When SmPd3Al9 [R32, no. 155] is calculated with r2SCAN, the volume is 17.6 Å³/atom.